Computed values

PBEsol predicts that ordered NaTa0.5Nb0.5Se1.5Te0.5 (Cm) has a mixing enthalpy with respect to P3m1 Na2Nb2Se3Te and P3m1 Na2Ta2Se3Te of -1.335 meV per atom.